## defect complex V_O + 2 F near the heterointerface of an amorphous Al₂O₃ film on amorphous InGaZnO₄, depth in a-InGaZnO₄ = 1.6 Å, relative to interface 2
hybrid DFT (HSE06) results
remark: one site in one model; includes a wider rearrangement of the stack; a lower structure may be missing; not checked against measurements
energy gained by binding 2 separate interstitial F atoms from 6.3 Å into a-InGaZnO₄ (positive if bound), EF at the top of the a-InGaZnO₄ valence band: -4.18 eV
Eb (positive = bound) vs. 2 isolated interstitial F atoms 6.3 Å into a-InGaZnO₄, EF at midgap of a-InGaZnO₄: 1.07 eV
BE (positive if bound) vs. 2 separate interstitial F 6.3 Å into a-InGaZnO₄, EF set at the a-InGaZnO₄ CBM: 1.33 eV